{"formula": "BiLa2(114) surface", "sg": "I4/mmm", "xc": "r2SCAN+rVV10", "workfunction [eV]": 2.91}
{"formula": "Zn3SbTe2", "sg": "Cmc21", "case": "(100) surface", "xc": "DFT-r2SCAN", "workfunction [eV]": 5.44}
{"formula": "NiBaAs2(111) surface", "sg": "Cmcm", "case": "treated as non-magnetic", "xc": "DFT-r2SCAN", "workfunction [eV]": 3.61}
{"formula": "PtNiV(110) surface", "sg": "Imm2", "case": "treated as non-magnetic", "xc": "DFT-r2SCAN", "workfunction [eV]": 5.06}
{"formula": "Ti3Si2(201) surface", "sg": "P4/mbm", "xc": "DFT-r2SCAN", "workfunction [eV]": 4.34}
{"formula": "CsCl-type FeTi(210) surface", "case": "treated as non-magnetic", "xc": "DFT-r2SCAN", "workfunction [eV]": 3.84}
{"formula": "Ti4N5", "sg": "P-1", "case": "(20-1) surface", "xc": "DFT-r2SCAN", "workfunction [eV]": 3.99}
{"formula": "GaCo3Sc2(01-12) surface", "sg": "P-3m1", "xc": "DFT-r2SCAN", "workfunction [eV]": 3.97}
{"formula": "V2Ti2C3(101) surface", "sg": "C2/m", "xc": "DFT-r2SCAN", "workfunction [eV]": 4.05}
{"formula": "Ru2Tm2Ca(001) surface", "sg": "I4/mmm", "xc": "DFT-r2SCAN", "workfunction [eV]": 2.79}
{"formula": "VRu2Ir", "sg": "Cmcm", "case": "(001) surface", "xc": "DFT-r2SCAN", "workfunction [eV]": 4.67}
{"formula": "HfTaP2", "sg": "Pmmn", "case": "(111) surface", "xc": "DFT-r2SCAN", "workfunction [eV]": 4.19}
{"formula": "Co3NbTa2Si3(001) surface", "sg": "Pnma", "case": "treated as non-magnetic", "xc": "DFT-r2SCAN", "workfunction [eV]": 4.47}
{"formula": "Cu3Ir2Ge2(010) surface", "sg": "Ibam", "xc": "DFT-r2SCAN", "workfunction [eV]": 4.55}
{"formula": "Hf2Sb(112) surface", "sg": "I4/mmm", "xc": "DFT-PBEsol", "workfunction [eV]": 4.00}
{"formula": "SnPtLi2(110) surface", "sg": "F-43m", "xc": "DFT-r2SCAN", "workfunction [eV]": 4.00}
{"formula": "GaTaMn2(331) surface", "sg": "Fm-3m", "xc": "DFT-r2SCAN", "workfunction [eV]": 3.95}
{"formula": "Pd5Co3Fe2(103) surface", "sg": "P4/mmm", "xc": "DFT-r2SCAN", "workfunction [eV]": 4.62}
{"formula": "Ba2PdSi", "sg": "P21/m", "case": "(001) surface", "xc": "DFT-r2SCAN", "workfunction [eV]": 1.71}
{"formula": "Hf6GaN3(20-1) surface", "sg": "P21/m", "xc": "DFT-r2SCAN", "workfunction [eV]": 4.17}
{"formula": "RhNb3(110) surface", "sg": "P4/mmm", "xc": "DFT-r2SCAN", "workfunction [eV]": 3.76}
{"formula": "Nb3Ta2Te4(101) surface", "sg": "C2/m", "xc": "DFT-r2SCAN", "workfunction [eV]": 3.99}
{"formula": "Ga2Ti3N2(0001) surface", "sg": "P63/mmc", "xc": "DFT-r2SCAN", "workfunction [eV]": 4.28}
{"formula": "CuSc2S(010) surface", "sg": "Cmcm", "xc": "r2SCAN+rVV10", "workfunction [eV]": 3.26}
{"formula": "CuBa2P2(100) surface", "sg": "C2/m", "xc": "r2SCAN+rVV10", "workfunction [eV]": 3.44}
{"formula": "YbSr3O4(211) surface", "sg": "Pm-3m", "xc": "DFT-r2SCAN", "workfunction [eV]": 2.48}
{"formula": "Ti2ScN3(001) surface", "sg": "P4/nmm", "xc": "DFT-r2SCAN", "workfunction [eV]": 2.11}
{"formula": "FeB-type LaSi(110) surface", "xc": "r2SCAN+rVV10", "workfunction [eV]": 2.88}
{"formula": "Ga2Nb2GeSi(110) surface", "sg": "Amm2", "xc": "DFT-r2SCAN", "workfunction [eV]": 4.27}
{"formula": "Rh2SmSi2(001) surface", "sg": "I4/mmm", "case": "alternative slab cut", "xc": "DFT-r2SCAN", "workfunction [eV]": 2.64}
{"formula": "CsCu7", "sg": "C2/m", "case": "(001) surface", "xc": "r2SCAN+rVV10", "workfunction [eV]": 2.05}
{"formula": "Ni", "sg": "Fm-3m", "case": "(331) surface", "experiment": "Ni (Fm-3m): work function = 5.2 eV", "xc": "DFT-r2SCAN", "workfunction [eV]": 4.48}